compound & theory & remark & thermochemical threshold Eth(0 K) [eV] \\
\hline
the gas-phase dissociative electron attachment e⁻ + GaMe(SH) → Ga(SH)⁻ + CH3 & B2GP-PLYP-D3(BJ)//ωB97X-D3(BJ) & not checked against measurements & 0.88 \\